At the r2SCAN+rVV10 level, adsorption system of SiH₄ on hydroxylated ZrO₂(001) (monoclinic phase), 7.5 bridging OH nm^-2 (molecular adsorption, coverage 0.93 nm⁻²) shows a d_min(H_ads···Zr_surf), nonbonded of 2.82 Å and a maximum adsorption-induced Si–H bond length change of 0.012 Å.